Relaxed structures from a DFT study of K on Al's site in Al8SbAs7 (F-43m)

They can include metastable forms and reference structures, such as a clean host or a free molecule. Learned potentials proposed many of the starting structures, and made any amorphous part.

A periodic cell (Al31As28KSb4, atomic moments summing to 1.1 μB), relaxed in r2SCAN:
64
Lattice="0 11.485 0 -11.485 0 0 0 0 11.485" pbc="T T T"
As -5.742 0.037 0.016
As -11.422 5.724 0.022
As -2.831 2.782 0.078
As -8.672 8.63 0.063
Al -7.202 4.263 1.437
Al -1.407 4.307 1.43
Al -7.162 10.059 1.425
Al -4.29 1.372 1.472
Al -9.97 1.497 1.467
Al -10.082 7.178 1.468
Al -4.226 7.243 1.465
Al -1.474 9.994 1.487
As -5.735 2.845 2.806
As -8.623 5.728 2.808
As -2.842 5.757 2.841
As -5.717 8.625 2.841
As -11.473 2.857 2.853
As -0.009 8.611 2.877
As -8.607 11.481 2.851
As -2.857 11.453 2.885
Al -7.226 1.491 4.218
Al -9.98 4.24 4.22
Al -4.269 4.269 4.211
Al -7.208 7.201 4.211
Al -1.413 1.407 4.287
Al -1.534 7.295 4.285
Al -4.18 9.93 4.287
Al -10.061 10.057 4.283
As -6.038 5.437 5.375
Sb -5.705 0.016 5.693
As -8.673 2.794 5.716
As -2.848 2.874 5.701
Sb -11.457 5.761 5.695
As -8.598 8.625 5.7
As -0.013 11.454 5.724
As -2.93 8.539 5.802
Al -10.084 1.374 7.148
Al -7.249 4.225 7.117
Al -1.47 9.997 7.096
Al -4.229 1.498 7.207
Al -1.373 4.176 7.167
Al -9.97 7.237 7.204
Al -7.281 10.086 7.166
K -4.687 6.7 7.653
As -8.634 0.043 8.611
As -2.842 0.01 8.577
As -11.414 2.827 8.612
As -5.718 2.888 8.583
As -8.58 5.752 8.583
As -11.457 8.624 8.577
As -6.04 8.986 8.893
As -2.431 5.376 8.955
Al -7.152 1.447 10.029
Al -1.47 1.484 9.976
Al -10.015 4.315 10.029
Al -7.31 7.284 10.05
Al -9.983 9.996 9.978
Al -4.188 4.135 10.071
Al -1.318 7.208 10.096
Al -4.267 10.141 10.081
Sb -5.701 5.765 11.421
As -2.846 8.625 11.445
Sb -11.47 0 11.476
As -8.588 2.876 11.453

A periodic cell (Al31As28KSb4, charge -1, atomic moments summing to 0.5 μB), relaxed in r2SCAN with forces of up to 0.11 eV/Å left:
64
Lattice="0 11.485 0 -11.485 0 0 0 0 11.485" pbc="T T T"
As -11.458 5.766 0.037
As -5.781 0.108 0.059
As -2.888 2.85 0.054
As -8.727 8.668 0.081
Al -7.239 4.303 1.43
Al -1.46 4.347 1.426
Al -7.199 10.088 1.443
Al -10.012 1.531 1.456
Al -4.333 1.472 1.481
Al -10.1 7.196 1.482
Al -4.269 7.274 1.461
Al -1.537 10.003 1.456
As -2.897 0.021 2.843
As -5.766 2.927 2.835
As -0.022 2.897 2.845
As -8.622 5.772 2.826
As -0.045 8.639 2.85
As -8.649 0.039 2.854
As -2.899 5.782 2.851
As -5.761 8.641 2.85
Al -7.262 1.547 4.214
Al -9.993 4.276 4.208
Al -4.206 9.977 4.24
Al -1.454 1.439 4.271
Al -4.385 4.376 4.294
Al -7.167 7.143 4.282
Al -1.565 7.324 4.252
Al -10.103 10.082 4.272
Sb -5.743 0.034 5.675
As -0.013 0.039 5.714
As -8.652 2.887 5.721
As -2.901 2.892 5.67
As -5.786 5.756 5.673
Sb -0.019 5.784 5.676
As -8.648 8.626 5.667
As -2.898 8.643 5.725
Al -10.083 1.461 7.125
Al -1.429 4.183 7.145
Al -7.177 4.36 7.06
Al -7.375 10.125 7.115
Al -1.476 10.059 7.063
Al -4.27 1.53 7.198
Al -10.019 7.267 7.197
K -4.507 7.246 7.914
As -2.885 0.03 8.565
As -8.687 0.09 8.601
As -11.451 2.855 8.588
As -5.764 2.919 8.565
As -8.631 5.773 8.567
As -0.032 8.65 8.565
As -2.513 5.417 8.838
As -6.273 9.174 9.018
Al -7.184 1.487 10.018
Al -1.528 1.533 9.961
Al -4.208 4.193 9.995
Al -10.072 4.352 10.02
Al -10.031 10.015 9.961
Al -1.364 7.155 10.051
Al -7.405 7.299 10.055
Al -4.343 10.217 10.104
As -8.629 2.915 11.441
Sb -5.736 5.8 11.385
As -2.903 8.629 11.395
Sb -0.039 0.028 11.456

A periodic cell (Al31As28KSb4, charge -1, atomic moments summing to 0.5 μB), relaxed in r2SCAN with forces of up to 0.11 eV/Å left:
64
Lattice="0 11.485 0 -11.485 0 0 0 0 11.485" pbc="T T T"
As -11.433 5.775 0.017
As -8.617 8.654 -0.001
As -2.85 2.814 0.071
Al -4.304 1.366 1.412
Al -1.427 4.354 1.422
Al -10.042 7.22 1.415
Al -7.171 10.102 1.398
Al -9.986 1.541 1.472
Al -7.212 4.293 1.466
Al -4.237 7.279 1.468
Al -1.479 10.033 1.492
As -8.614 0.036 2.844
As -5.734 2.819 2.775
As -8.637 5.785 2.815
As -11.454 8.648 2.841
As -5.723 8.688 2.835
As -2.854 0.036 2.872
As -11.481 2.919 2.858
As -2.861 5.79 2.855
Al -7.231 1.516 4.234
Al -9.992 4.299 4.241
Al -4.34 4.284 4.18
Al -7.225 7.283 4.217
Al -1.506 7.353 4.244
Al -1.428 1.483 4.298
Al -4.195 10.024 4.262
Al -10.059 10.098 4.287
As -6.184 5.412 5.274
Sb -5.737 0.033 5.729
As -0.011 0.029 5.714
As -8.684 2.828 5.722
As -2.87 2.956 5.728
Sb -0.01 5.802 5.723
As -8.604 8.684 5.723
As -2.861 8.676 5.713
Al -7.275 4.283 7.123
K -4.237 6.386 7.149
Al -1.463 10.078 7.096
Al -10.036 1.365 7.153
Al -4.243 1.536 7.208
Al -1.355 4.197 7.25
Al -9.978 7.28 7.21
Al -7.183 10.004 7.268
As -8.569 0.034 8.601
As -2.872 0.034 8.584
As -11.384 2.804 8.61
As -5.726 2.951 8.581
As -8.598 5.788 8.592
As -5.72 8.634 8.578
As -11.465 8.687 8.577
As -2.376 5.384 9.084
Al -7.156 1.487 10.028
Al -1.491 1.507 9.975
Al -10.032 4.349 10.028
Al -7.215 7.349 9.952
Al -9.966 10.041 9.976
Al -4.361 10.064 9.985
Al -4.217 4.199 10.095
Al -1.335 7.29 10.109
As -5.742 0.026 11.434
Sb -5.734 5.801 11.446
Sb -11.472 0.032 11.473
As -8.596 2.917 11.46
As -2.869 8.684 11.461

A periodic cell (Al31As28KSb4, charge -2), relaxed in r2SCAN with forces of up to 0.10 eV/Å left:
64
Lattice="0 11.485 0 -11.485 0 0 0 0 11.485" pbc="T T T"
As -2.85 2.844 0.05
As -11.437 5.725 0.036
Sb -11.474 11.475 0.004
As -5.693 0.078 0.1
As -8.709 8.6 0.132
Al -1.411 4.302 1.438
Al -7.142 10.04 1.442
Al -9.963 1.488 1.494
Al -4.285 1.466 1.499
Al -7.207 4.255 1.477
Al -10.099 7.159 1.502
Al -4.22 7.231 1.49
Al -1.485 9.978 1.509
As -8.618 5.735 2.843
As -2.85 0.019 2.871
As -11.465 2.86 2.878
As -5.726 2.876 2.876
As -2.847 5.728 2.877
As -11.483 8.607 2.902
As -5.71 8.603 2.882
As -8.591 11.47 2.88
Al -1.413 1.415 4.32
Al -7.216 1.488 4.261
Al -9.96 4.239 4.251
Al -4.323 4.303 4.313
Al -7.144 7.096 4.287
Al -1.502 7.265 4.278
Al -10.036 10.039 4.323
Al -4.155 9.963 4.258
As -5.807 5.626 5.622
As -11.455 0.008 5.744
As -2.845 2.867 5.737
Sb -11.474 5.73 5.737
As -8.574 8.587 5.724
As -2.796 8.646 5.71
Sb -5.713 11.451 5.736
As -8.626 2.837 5.752
Al -7.141 4.286 7.102
Al -1.409 10.025 7.111
Al -10.097 1.466 7.168
Al -4.226 1.48 7.236
Al -9.968 7.223 7.234
Al -7.321 10.071 7.248
Al -1.462 4.23 7.271
K -4.762 7.472 7.649
As -8.696 0.093 8.593
As -11.454 2.873 8.628
As -5.711 2.874 8.61
As -8.566 5.729 8.604
As -11.464 8.604 8.611
As -2.831 11.468 8.608
As -2.724 5.642 8.688
As -6.354 9.278 9.27
Al -7.135 1.409 10.041
Al -1.482 1.5 9.997
Al -4.144 4.228 9.984
Al -1.378 7.093 10.049
Al -9.962 9.98 9.992
Al -10.019 4.313 10.055
Al -7.338 7.266 10.105
Al -4.282 10.135 10.14
Sb -5.7 5.741 11.441
As -8.577 2.86 11.469
As -2.826 8.591 11.46

A periodic cell (Al31As28KSb4, charge -2), relaxed in r2SCAN:
64
Lattice="0 11.485 0 -11.485 0 0 0 0 11.485" pbc="T T T"
As -5.721 0.005 0.008
As -2.841 2.834 0.046
As -8.573 2.882 0.012
As -11.451 5.731 0.006
As -8.623 8.616 0.047
As -2.837 8.617 0.001
Sb -11.467 11.48 0.007
Al -4.275 1.377 1.408
Al -1.406 4.308 1.44
Al -10.076 7.175 1.407
Al -7.144 10.047 1.44
Al -9.96 1.494 1.504
Al -7.194 4.26 1.521
Al -4.218 7.237 1.505
Al -1.471 9.982 1.519
As -5.681 2.783 2.801
As -8.671 5.771 2.803
As -2.84 0.02 2.864
As -11.462 2.871 2.885
As -2.826 5.746 2.888
As -11.43 8.613 2.862
As -5.707 8.628 2.891
As -8.583 11.475 2.884
Al -4.285 4.233 4.243
Al -7.219 7.167 4.242
Al -1.41 1.429 4.329
Al -7.203 1.496 4.261
Al -9.961 4.254 4.264
Al -1.457 7.301 4.264
Al -10.024 10.043 4.33
Al -4.156 9.998 4.271
As -6.313 5.14 5.142
As -2.762 8.69 5.687
As -11.47 11.469 5.749
As -8.685 2.77 5.768
As -2.822 2.893 5.766
Sb -11.469 5.749 5.755
As -8.558 8.63 5.765
Sb -5.712 11.475 5.754
K -4.687 6.772 6.902
Al -1.419 10.033 7.143
Al -10.076 1.375 7.188
Al -4.217 1.498 7.246
Al -7.237 4.215 7.159
Al -9.956 7.239 7.246
Al -1.43 4.246 7.317
Al -7.21 10.024 7.319
As -8.615 0.041 8.635
As -11.414 2.838 8.631
As -5.7 2.897 8.63
As -8.558 5.753 8.627
As -11.463 8.614 8.626
As -2.84 11.475 8.622
As -2.711 5.655 8.742
As -5.802 8.745 8.743
Al -1.473 1.501 9.994
Al -4.147 4.252 10.026
Al -7.21 7.312 10.023
Al -9.958 9.986 9.998
Al -7.138 1.445 10.059
Al -10.01 4.315 10.057
Al -1.393 7.136 10.072
Al -4.317 10.06 10.07
Sb -5.713 5.749 11.479

A periodic cell (Al63As56KSb8, atomic moments summing to 1 μB), relaxed in r2SCAN:
128
Lattice="-11.485 0 11.485 0 11.485 11.485 -11.485 11.485 0" pbc="T T T"
As -2.855 2.796 0.073
As -8.682 8.628 0.068
As -8.602 5.742 2.858
As -2.881 5.737 2.867
As -11.486 8.606 2.882
As -5.748 8.603 2.867
As -14.364 11.484 2.882
As -8.626 11.469 2.882
As -11.499 14.343 2.884
Al -4.318 4.308 4.311
Al -7.179 7.169 4.312
Al -10.065 10.046 4.32
Al -12.925 12.905 4.321
As -8.614 2.878 5.736
As -2.882 2.866 5.74
As -5.744 5.741 5.743
Sb -0.008 5.736 5.737
As -8.621 8.602 5.74
As -2.876 8.609 5.746
As -14.316 8.66 5.704
As -11.469 11.5 5.748
Sb -5.749 11.477 5.735
As -8.638 14.33 5.748
Al -12.924 10.05 7.11
Al -7.179 4.31 7.173
Al -9.998 7.222 7.24
Al -4.315 7.172 7.179
Al -7.239 9.981 7.235
Al -10.057 12.914 7.179
Al -15.75 12.977 7.241
Al -12.99 15.733 7.236
As -8.673 0.051 8.631
As -11.436 2.813 8.632
As -5.755 2.873 8.618
As -8.616 5.732 8.618
As -2.877 5.744 8.618
As -11.494 8.621 8.599
As -5.741 8.608 8.618
As -0.019 8.609 8.612
As -14.349 11.479 8.597
As -8.615 11.479 8.611
As -2.877 11.468 8.611
As -5.763 14.346 8.585
As -11.489 14.356 8.61
As -8.625 17.207 8.581
As -13.872 5.272 9.028
As -17.679 9.083 9
Al -7.238 7.232 9.999
Al -9.989 9.986 9.989
Al -7.174 12.909 10.04
Al -12.984 12.983 9.988
Al -15.739 15.734 10
Al -10.059 15.797 10.039
Al -10.039 4.302 10.061
Al -12.791 7.183 10.14
Al -4.316 10.048 10.06
Al -15.786 10.174 10.131
Al -18.669 12.933 10.061
Al -12.924 18.656 10.062
As -14.362 8.608 11.452
As -8.613 8.615 11.493
As -2.88 8.606 11.485
Sb -11.483 11.488 11.478
As -5.751 11.479 11.485
As -20.107 14.349 11.495
As -14.356 14.358 11.492
As -8.611 14.358 11.461
Sb -17.234 17.222 11.495
As -11.489 17.22 11.482
Sb -11.498 22.954 11.505
As -11.42 5.719 11.558
As -17.247 11.547 11.552
Al -12.916 4.3 12.939
Al -7.167 10.044 12.925
Al -18.668 10.055 12.937
Al -15.792 12.953 12.948
Al -7.228 15.745 12.943
Al -12.927 15.804 12.922
Al -10.091 18.642 12.948
Al -15.735 7.235 12.969
Al -10.018 7.18 12.952
Al -12.979 9.993 12.965
Al -4.329 12.877 12.951
Al -21.486 12.97 12.99
Al -9.986 12.986 12.972
Al -18.728 15.727 12.99
Al -15.738 18.717 12.995
Al -12.997 21.459 12.998
As -11.49 8.614 14.347
As -14.358 11.48 14.347
As -8.616 11.481 14.349
As -11.491 14.355 14.347
As -5.744 14.369 14.341
As -17.233 14.35 14.363
As -20.103 17.221 14.364
As -14.365 17.214 14.364
As -17.239 20.09 14.366
Al -12.983 7.237 15.73
Al -15.735 9.986 15.729
Al -18.734 12.974 15.733
Al -7.24 12.989 15.718
Al -21.479 15.722 15.734
Al -9.989 15.736 15.717
Al -13.019 18.748 15.739
Al -15.711 21.444 15.741
Al -10.062 10.053 15.78
Al -12.92 12.91 15.78
Al -15.864 15.821 15.8
Al -18.636 18.593 15.803
As -8.637 8.591 17.188
As -11.491 11.48 17.214
Sb -5.737 11.488 17.203
As -14.381 14.335 17.187
As -17.26 17.194 17.192
Sb -11.492 17.237 17.202
Al -10.055 12.918 18.628
Al -12.888 15.607 18.64
Al -18.656 15.8 18.564
Al -18.85 21.57 18.638
Al -12.92 10.053 18.653
Al -15.732 12.967 18.715
Al -21.489 18.726 18.716
K -15.793 18.639 19.372
Al -12.982 12.951 21.479
Al -15.742 15.595 21.54
Al -18.853 18.713 21.527
Al -21.502 21.472 21.476
Sb -17.211 17.247 22.909

A periodic cell (Al63As56KSb8, charge -2), relaxed in r2SCAN:
128
Lattice="-11.485 0 11.485 0 11.485 11.485 -11.485 11.485 0" pbc="T T T"
As -0.007 2.872 2.877
As -2.876 5.735 2.871
As -5.75 8.61 2.869
As -8.616 11.48 2.875
Al -4.312 4.301 4.309
Al -7.185 7.174 4.307
Al -10.071 10.056 4.307
Al -12.913 12.9 4.308
As -13.725 9.24 5.132
As -5.747 5.74 5.743
As -8.624 8.611 5.741
As -2.871 8.614 5.749
Sb -5.746 11.488 5.747
As -14.358 14.347 5.741
Sb -11.482 17.225 5.748
As -11.4 11.569 5.767
Al -7.181 4.303 7.177
Al -10.02 7.239 7.234
Al -4.313 7.172 7.176
Al -7.248 9.994 7.24
Al -12.836 10.135 7.168
Al -15.732 12.95 7.234
Al -10.005 12.966 7.172
Al -12.976 15.724 7.24
As -8.636 0.033 8.611
As -11.453 2.848 8.609
As -8.623 5.74 8.609
As -11.514 8.602 8.63
As -5.739 8.615 8.617
As -14.368 11.458 8.632
As -8.617 11.495 8.623
As -2.873 11.482 8.616
As -17.229 14.347 8.61
As -11.475 14.352 8.623
As -5.75 14.367 8.621
As -14.354 17.232 8.619
As -8.604 17.218 8.622
As -11.486 20.096 8.616
As -14.291 5.655 8.708
As -17.322 8.682 8.72
Al -7.243 7.233 9.995
Al -10.001 9.982 9.984
Al -7.168 12.92 10.046
Al -12.986 12.968 9.986
Al -15.735 15.726 9.995
Al -10.049 15.798 10.048
Al -10.06 4.307 10.057
Al -12.932 7.096 10.064
Al -15.873 10.04 10.066
Al -4.312 10.061 10.066
Al -18.665 12.912 10.059
Al -12.908 18.66 10.067
As -14.353 2.885 11.483
As -8.613 2.874 11.48
As -11.461 5.743 11.508
As -20.089 8.618 11.485
As -14.363 8.606 11.465
As -8.618 8.618 11.491
As -17.229 11.508 11.509
Sb -11.491 11.477 11.493
As -5.754 11.492 11.488
Sb -0.007 11.48 11.485
As -14.352 14.35 11.493
As -8.616 14.351 11.485
Sb -17.226 17.228 11.492
As -11.477 17.215 11.487
Sb -5.753 17.216 11.478
As -14.355 20.1 11.49
Al -12.911 4.309 12.913
Al -10.055 7.168 12.916
Al -7.166 10.041 12.925
Al -18.663 10.06 12.914
Al -15.803 12.913 12.916
Al -4.312 12.971 12.861
Al -12.925 15.8 12.925
Al -10 18.657 12.862
Al -15.74 7.23 12.961
Al -12.996 9.972 12.974
Al -21.479 12.979 12.979
Al -9.991 12.974 12.985
Al -18.726 15.729 12.989
Al -7.235 15.734 12.986
Al -15.732 18.723 12.999
Al -12.975 21.479 13.005
As -8.638 5.752 14.332
As -2.893 11.589 14.259
As -17.218 14.33 14.332
As -11.382 20.075 14.259
As -11.48 8.615 14.357
As -14.354 11.489 14.356
As -8.613 11.472 14.363
As -5.744 14.349 14.355
As -11.495 14.352 14.362
As -14.366 17.21 14.374
As -8.62 17.225 14.354
As -17.241 20.088 14.377
Al -12.89 18.738 15.631
Al -15.712 21.566 15.633
Al -12.977 7.23 15.732
Al -15.739 9.993 15.731
Al -18.725 12.986 15.73
Al -7.223 12.96 15.747
Al -21.468 15.732 15.73
Al -10.009 15.745 15.746
Al -10.044 10.035 15.813
Al -12.934 12.924 15.813
Al -15.866 15.783 15.805
Al -18.668 18.586 15.807
As -17.332 17.119 17.145
As -11.481 11.487 17.223
As -20.089 14.367 17.233
As -14.361 14.372 17.231
As -8.618 14.352 17.224
Sb -11.529 17.22 17.242
As -20.08 20.093 17.231
Sb -17.235 22.925 17.242
K -15.435 19.033 18.272
Al -18.652 15.803 18.627
Al -12.911 10.058 18.663
Al -10.052 12.917 18.664
Al -15.738 12.995 18.727
Al -21.457 18.717 18.727
Al -12.991 15.722 18.797
Al -18.734 21.463 18.8
Al -12.974 12.989 21.478
Al -15.7 15.74 21.475
Al -18.721 18.752 21.481
Al -21.467 21.482 21.478

A periodic cell (Al63As56KSb8, charge -1, atomic moments summing to 0.5 μB), relaxed in r2SCAN:
128
Lattice="-11.485 0 11.485 0 11.485 11.485 -11.485 11.485 0" pbc="T T T"
Sb -11.485 11.484 0.013
As -2.861 2.799 0.09
As -8.69 8.627 0.091
As -5.739 2.888 2.856
As -8.598 5.744 2.857
As -2.878 5.744 2.866
As -11.49 8.611 2.892
As -5.744 8.612 2.867
As -14.36 11.479 2.895
As -8.615 11.485 2.892
As -11.485 14.354 2.894
Al -4.31 4.31 4.311
Al -7.176 7.176 4.31
Al -10.065 10.058 4.318
Al -12.912 12.905 4.321
As -8.61 2.872 5.736
As -2.874 2.867 5.74
As -5.742 5.744 5.742
As -8.617 8.613 5.737
As -2.87 8.616 5.747
As -14.349 8.617 5.753
As -11.472 11.496 5.76
As -8.632 14.336 5.769
Al -12.937 10.032 7.104
Al -7.176 4.308 7.172
Al -9.997 7.226 7.234
Al -4.309 7.176 7.176
Al -7.234 9.989 7.233
Al -10.057 12.912 7.182
Al -15.746 12.972 7.237
Al -12.981 15.736 7.233
As -8.659 0.055 8.62
As -11.429 2.825 8.62
As -5.748 2.874 8.616
As -8.61 5.738 8.614
As -2.871 5.75 8.617
As -11.489 8.618 8.6
As -5.735 8.614 8.617
As -0.006 8.615 8.616
As -14.35 11.481 8.602
As -8.607 11.486 8.617
As -2.87 11.479 8.615
As -11.483 14.362 8.615
As -13.906 5.314 8.978
As -17.675 9.083 8.998
Al -7.233 7.235 9.999
Al -9.987 9.981 9.987
Al -7.16 12.917 10.046
Al -12.986 12.984 9.987
Al -15.736 15.737 9.999
Al -10.053 15.808 10.046
Al -10.041 4.308 10.061
Al -12.812 7.15 10.109
Al -4.305 10.051 10.063
Al -15.811 10.164 10.117
Al -18.662 12.929 10.062
Al -12.919 18.665 10.063
As -14.362 8.608 11.441
As -8.608 8.614 11.498
Sb -11.481 11.49 11.475
As -5.74 11.481 11.492
As -20.096 14.358 11.494
As -14.355 14.362 11.497
As -8.608 14.361 11.465
Sb -17.225 17.231 11.502
As -11.487 17.23 11.49
As -14.356 20.098 11.495
As -11.419 5.735 11.557
As -17.234 11.553 11.558
Al -12.905 4.303 12.938
Al -7.16 10.044 12.927
Al -18.667 10.066 12.936
Al -12.925 15.809 12.924
Al -7.218 15.752 12.939
Al -15.734 7.241 12.96
Al -10.015 7.172 12.954
Al -12.983 9.986 12.955
Al -4.311 12.875 12.963
Al -21.474 12.981 12.993
Al -15.796 12.956 12.955
Al -9.985 12.984 12.972
Al -18.72 15.735 12.997
Al -15.732 18.723 13.006
Al -10.094 18.657 12.963
Al -12.98 21.476 13
As -11.487 8.616 14.344
As -14.352 11.484 14.345
As -11.487 14.358 14.349
As -8.611 11.483 14.351
As -17.219 14.364 14.37
As -20.091 17.235 14.371
As -14.353 17.224 14.373
As -17.229 20.101 14.377
Al -12.977 7.239 15.73
Al -15.731 9.994 15.729
Al -18.725 12.995 15.742
Al -7.229 12.988 15.721
Al -21.459 15.73 15.744
Al -9.982 15.738 15.722
Al -10.06 10.052 15.782
Al -12.916 12.911 15.784
Al -15.847 15.831 15.811
Al -18.621 18.605 15.812
Al -13.021 18.779 15.76
Al -15.674 21.431 15.763
Sb -11.48 5.746 17.225
As -8.622 8.604 17.189
Sb -17.226 11.491 17.225
As -11.482 11.485 17.217
Sb -5.727 11.48 17.193
As -14.366 14.348 17.19
As -17.257 17.194 17.194
Sb -11.489 17.242 17.195
Al -10.051 12.92 18.644
Al -18.644 15.81 18.587
Al -12.911 10.059 18.657
Al -15.723 12.984 18.717
Al -12.893 15.64 18.661
Al -21.471 18.734 18.718
Al -18.819 21.564 18.654
K -15.853 18.622 19.4
As -17.23 14.36 20.084
As -20.096 17.223 20.084
Al -12.975 12.976 21.481
Al -15.693 15.623 21.536
Al -18.843 18.756 21.541
Al -21.48 21.479 21.48
Sb -17.207 17.249 22.902

A periodic cell (Al63As56KSb8, charge -2), relaxed in r2SCAN:
128
Lattice="-11.485 0 11.485 0 11.485 11.485 -11.485 11.485 0" pbc="T T T"
As -2.877 2.844 0.036
As -2.877 0.028 2.852
As -5.745 2.871 2.872
As -0.003 2.87 2.871
As -8.608 5.738 2.868
As -11.491 8.615 2.888
As -8.61 11.478 2.869
Al -4.306 4.307 4.305
Al -7.173 7.176 4.301
Al -10.056 10.06 4.307
Al -12.91 12.91 4.303
As -2.873 2.86 5.734
As -5.741 5.74 5.738
As -8.615 8.608 5.732
As -14.279 8.665 5.674
As -11.463 11.503 5.742
As -8.641 14.325 5.75
Al -12.91 10.034 7.099
Al -7.173 4.303 7.173
Al -10.006 7.227 7.225
Al -4.307 7.172 7.17
Al -7.236 9.988 7.227
Al -10.058 12.912 7.172
Al -15.735 12.955 7.235
Al -12.978 15.727 7.229
As -11.484 2.875 8.615
As -8.616 5.732 8.607
As -2.866 5.744 8.612
As -11.499 8.602 8.601
As -5.735 8.611 8.612
As -14.342 11.457 8.596
As -8.611 11.483 8.613
As -17.229 14.344 8.61
As -11.482 14.355 8.617
As -14.237 5.633 8.693
As -17.836 9.243 9.242
Al -12.899 7.1 10.04
Al -7.237 7.227 9.988
Al -9.997 9.972 9.972
Al -7.158 12.921 10.037
Al -12.985 12.966 9.981
Al -15.731 15.724 9.989
Al -10.043 15.803 10.042
Al -10.056 4.306 10.057
Al -15.798 10.134 10.133
Al -4.301 10.053 10.053
Al -18.664 12.902 10.055
Al -12.909 18.663 10.055
As -8.611 2.87 11.479
As -11.459 5.74 11.508
As -14.343 8.596 11.458
As -8.61 8.612 11.485
Sb -11.479 11.479 11.478
As -5.743 11.478 11.481
Sb -0.001 11.48 11.48
As -14.344 14.356 11.49
As -8.606 14.355 11.472
Sb -17.221 17.223 11.488
As -11.489 17.218 11.484
As -14.353 20.095 11.485
As -17.199 11.572 11.567
As -8.716 20.073 11.59
Al -12.91 4.304 12.909
Al -10.051 7.169 12.913
Al -7.157 10.035 12.922
Al -18.664 10.059 12.896
Al -4.313 12.913 12.921
Al -12.921 15.801 12.919
Al -15.737 7.236 12.954
Al -12.984 9.98 12.964
Al -21.475 12.977 12.976
Al -15.79 12.967 12.962
Al -9.982 12.976 12.976
Al -18.724 15.73 12.984
Al -7.222 15.746 12.958
Al -10.113 18.649 12.975
Al -15.726 18.714 12.996
Al -12.978 21.482 12.989
As -14.358 5.735 14.344
As -8.636 5.749 14.33
As -17.232 8.612 14.341
As -11.479 8.617 14.352
As -14.345 11.487 14.353
As -8.606 11.471 14.354
As -17.221 14.361 14.364
As -11.484 14.351 14.35
As -14.347 17.216 14.368
As -17.223 20.091 14.369
Al -12.976 7.231 15.723
Al -15.732 9.99 15.72
Al -18.724 12.983 15.73
Al -7.222 12.959 15.745
Al -21.467 15.727 15.726
Al -9.986 15.736 15.732
Al -12.989 18.756 15.744
Al -15.66 21.457 15.726
Al -10.043 10.042 15.801
Al -12.919 12.917 15.797
Al -15.827 15.799 15.799
Al -18.648 18.589 15.782
As -17.319 17.109 17.113
As -14.352 8.613 17.227
Sb -17.221 11.486 17.223
As -11.487 11.481 17.217
As -14.347 14.361 17.213
As -8.609 14.355 17.221
Sb -22.961 17.225 17.224
Sb -11.499 17.217 17.215
As -20.081 20.083 17.212
Sb -17.209 22.925 17.22
Al -10.105 12.971 18.645
Al -18.651 15.777 18.587
Al -12.909 10.055 18.661
Al -15.727 12.996 18.714
Al -12.973 15.728 18.748
Al -21.459 18.721 18.722
Al -18.822 21.562 18.736
K -16.203 18.993 19.063
As -14.354 11.483 20.095
As -8.71 11.591 20.069
As -17.225 14.366 20.094
As -20.078 17.21 20.084
As -22.962 20.099 20.101
Al -12.979 12.988 21.481
Al -15.657 15.715 21.464
Al -21.45 21.484 21.478
Al -18.827 18.742 21.564
Sb -17.21 17.221 22.922
